Computed values

ordered Ba$_{0.5}$Sr$_{0.5}$Si$_2$ (space group #62) by r2SCAN meta-GGA -> conduction-band density-of-states effective mass 0.98 m_0, effective conduction band density of states (300 K) 2.4e+19 cm^-3, gap to the next-higher conduction band 0.00 eV, hole mass 0.83 m_0, density-of-states mass m$_d$* for holes 1.2 m_0, effective density of states at the valence band edge at 300 K 3.3e+19 cm^-3
Ce$_2$Hf$_2$O$_5$S$_2$ (space group #139) by r2SCAN meta-GGA -> conduction-band density-of-states effective mass 0.90 m_0, effective conduction band density of states (300 K) 2.1e+19 cm^-3, ΔE to next CB (same spin) 0.20 eV, opposite-spin CB edge relative to the overall CB minimum 0.17 eV, hole mass 4.4 m_0, density-of-states mass m$_d$* for holes 2.9 m_0
perovskite SrHfS$_3$ (space group #62) by r2SCAN meta-GGA -> conduction-band density-of-states effective mass 1.0 m_0, effective conduction band density of states (300 K) 2.6e+19 cm^-3, gap to the next-higher conduction band 0.00 eV, hole mass 0.68 m_0, density-of-states mass m$_d$* for holes 0.81 m_0, effective density of states at the valence band edge at 300 K 1.8e+19 cm^-3
C$_{24}$H$_{30}$Cl$_2$N$_2$O$_6$ (space group #2) by r2SCAN+rVV10 -> conduction-band density-of-states effective mass 5.0 m_0, effective conduction band density of states (300 K) 2.8e+20 cm^-3, gap to the next-higher conduction band 0.00 eV, hole mass 14 m_0, density-of-states mass m$_d$* for holes 8.6 m_0, effective density of states at the valence band edge at 300 K 6.4e+20 cm^-3
Cs$_2$KCl$_3$ (cesium potassium chloride) (space group #164) by r2SCAN+rVV10 -> conduction-band density-of-states effective mass 0.43 m_0, effective conduction band density of states (300 K) 7e+18 cm^-3, gap to the next-higher conduction band 1.08 eV, hole mass 6.7 m_0, density-of-states mass m$_d$* for holes 13 m_0, effective density of states at the valence band edge at 300 K 1.2e+21 cm^-3
Na2PmYF8 (space group I-4m2) by r2SCAN meta-GGA -> conduction-band density-of-states effective mass 0.64 m_0, effective conduction band density of states (300 K) 1.3e+19 cm^-3, gap to the next-higher conduction band 0.19 eV, hole mass 3.3 m_0, density-of-states mass m$_d$* for holes 3.2 m_0, effective density of states at the valence band edge at 300 K 1.4e+20 cm^-3
Pb$_3$Al$_2$F$_{12}$ (lead aluminum fluoride) (space group #14) by r2SCAN meta-GGA -> conduction-band density-of-states effective mass 1.4 m_0, effective conduction band density of states (300 K) 4e+19 cm^-3, gap to the next-higher conduction band 0.10 eV, hole mass 26 m_0, density-of-states mass m$_d$* for holes 16 m_0, effective density of states at the valence band edge at 300 K 1.6e+21 cm^-3
layered double perovskite Cs$_4$CuSb$_2$Cl$_{12}$ by r2SCAN+rVV10 -> conduction-band density-of-states effective mass 1.9 m_0, effective conduction band density of states (300 K) 6.4e+19 cm^-3, ΔE to next CB (same spin) 2.35 eV, hole mass 1.1 m_0, density-of-states mass m$_d$* for holes 2.3 m_0, effective density of states at the valence band edge at 300 K 8.6e+19 cm^-3
eveite Mn$_2$(AsO$_4$)(OH) by r2SCAN+U -> conduction-band density-of-states effective mass 0.45 m_0, effective conduction band density of states (300 K) 7.6e+18 cm^-3, ΔE to next CB (same spin) 1.36 eV, hole mass 6.8 m_0, density-of-states mass m$_d$* for holes 8.2 m_0, effective density of states at the valence band edge at 300 K 5.8e+20 cm^-3
PbO (lead oxide) (space group #19) by r2SCAN meta-GGA -> conduction-band density-of-states effective mass 1.6 m_0, effective conduction band density of states (300 K) 5.1e+19 cm^-3, gap to the next-higher conduction band 0.00 eV, hole mass 1.5 m_0, density-of-states mass m$_d$* for holes 2.4 m_0, effective density of states at the valence band edge at 300 K 9.1e+19 cm^-3
C$_{14}$H$_{13}$N$_3$O$_7$ (space group #2) by r2SCAN+rVV10 -> conduction-band density-of-states effective mass 13 m_0, effective conduction band density of states (300 K) 1.2e+21 cm^-3, gap to the next-higher conduction band 0.01 eV, hole mass 8.1 m_0, density-of-states mass m$_d$* for holes 7.9 m_0, effective density of states at the valence band edge at 300 K 5.5e+20 cm^-3
KCrHfS$_4$ (potassium chromium hafnium sulfide) (space group #6) by r2SCAN meta-GGA -> conduction-band density-of-states effective mass 3.2 m_0, effective conduction band density of states (300 K) 1.4e+20 cm^-3, ΔE to next CB (same spin) 0.06 eV, hole mass 0.87 m_0, density-of-states mass m$_d$* for holes 2.0 m_0, effective density of states at the valence band edge at 300 K 7.3e+19 cm^-3
AgCuFe$_2$O$_4$ (silver copper iron oxide) (space group #187) by r2SCAN+U -> conduction-band density-of-states effective mass 8.8 m_0, effective conduction band density of states (300 K) 6.5e+20 cm^-3, ΔE to next CB (same spin) 0.00 eV, hole mass 4.1 m_0, density-of-states mass m$_d$* for holes 9.6 m_0, effective density of states at the valence band edge at 300 K 7.5e+20 cm^-3
C8H8ClN3O5Ru (space group P-1) by r2SCAN+rVV10 -> conduction-band density-of-states effective mass 9.0 m_0, effective conduction band density of states (300 K) 6.8e+20 cm^-3, gap to the next-higher conduction band 0.37 eV, hole mass 14 m_0, density-of-states mass m$_d$* for holes 8.8 m_0, effective density of states at the valence band edge at 300 K 6.6e+20 cm^-3
Cs3La2CeSe6 (space group C2/m) by r2SCAN+rVV10 -> conduction-band density-of-states effective mass 1.3 m_0, effective conduction band density of states (300 K) 3.8e+19 cm^-3, ΔE to next CB (same spin) 0.05 eV, opposite-spin CB edge relative to the overall CB minimum 0.04 eV, density-of-states mass m$_d$* for holes 19 m_0, effective density of states at the valence band edge at 300 K 2e+21 cm^-3
PbCu(HF$_2$)F$_4$ (space group #2) by r2SCAN meta-GGA -> conduction-band density-of-states effective mass 2.9 m_0, effective conduction band density of states (300 K) 1.3e+20 cm^-3, hole mass 2.8 m_0, density-of-states mass m$_d$* for holes 4.6 m_0, effective density of states at the valence band edge at 300 K 2.5e+20 cm^-3, ΔE(VB1–VB2) 0.52 eV
Y$_2$ScAlO$_6$ (yttrium scandium aluminum oxide) (space group #14) by r2SCAN meta-GGA -> conduction-band density-of-states effective mass 1.5 m_0, effective conduction band density of states (300 K) 4.5e+19 cm^-3, gap to the next-higher conduction band 0.26 eV, hole mass 1.9 m_0, density-of-states mass m$_d$* for holes 2.3 m_0, effective density of states at the valence band edge at 300 K 8.6e+19 cm^-3
TaVO$_5$ (tantalum vanadium oxide) (space group #14) by r2SCAN meta-GGA -> conduction-band density-of-states effective mass 0.81 m_0, effective conduction band density of states (300 K) 1.8e+19 cm^-3, gap to the next-higher conduction band 0.09 eV, hole mass 3.2 m_0, density-of-states mass m$_d$* for holes 5.6 m_0, effective density of states at the valence band edge at 300 K 3.3e+20 cm^-3
Sr$_2$YbSbBr$_3$ (space group #123) by r2SCAN+rVV10 -> conduction-band density-of-states effective mass 0.94 m_0, effective conduction band density of states (300 K) 2.3e+19 cm^-3, gap to the next-higher conduction band 0.00 eV, hole mass 28 m_0, density-of-states mass m$_d$* for holes 21 m_0, effective density of states at the valence band edge at 300 K 2.3e+21 cm^-3
TbCuW2O8 (space group P-1) by r2SCAN meta-GGA -> conduction-band density-of-states effective mass 4.8 m_0, effective conduction band density of states (300 K) 2.6e+20 cm^-3, gap to the next-higher conduction band 0.27 eV, hole mass 15 m_0, density-of-states mass m$_d$* for holes 15 m_0, effective density of states at the valence band edge at 300 K 1.5e+21 cm^-3
NaTl2InCl6 (space group P21/c) by r2SCAN+rVV10 -> conduction-band density-of-states effective mass 0.91 m_0, effective conduction band density of states (300 K) 2.2e+19 cm^-3, gap to the next-higher conduction band 0.50 eV, hole mass 2.0 m_0, density-of-states mass m$_d$* for holes 3.7 m_0, effective density of states at the valence band edge at 300 K 1.8e+20 cm^-3
NaSH (space group P21/m) by r2SCAN meta-GGA -> conduction-band density-of-states effective mass 0.39 m_0, effective conduction band density of states (300 K) 6e+18 cm^-3, gap to the next-higher conduction band 0.68 eV, hole mass 1.4 m_0, density-of-states mass m$_d$* for holes 3.7 m_0, effective density of states at the valence band edge at 300 K 1.8e+20 cm^-3
BaLa$_2$NiO$_5$ (barium lanthanum nickel oxide) (space group #71) by r2SCAN+U -> conduction-band density-of-states effective mass 0.99 m_0, effective conduction band density of states (300 K) 2.5e+19 cm^-3, ΔE to next CB (same spin) 0.87 eV, hole mass 2.0 m_0, density-of-states mass m$_d$* for holes 5.1 m_0, effective density of states at the valence band edge at 300 K 2.9e+20 cm^-3
K$_2$CuPu$_3$O$_{12}$ (potassium copper plutonium oxide) (space group #12) by r2SCAN meta-GGA -> conduction-band density-of-states effective mass 4.1 m_0, effective conduction band density of states (300 K) 2.1e+20 cm^-3, ΔE to next CB (same spin) 0.08 eV, hole mass 2.0 m_0, density-of-states mass m$_d$* for holes 2.5 m_0, effective density of states at the valence band edge at 300 K 1e+20 cm^-3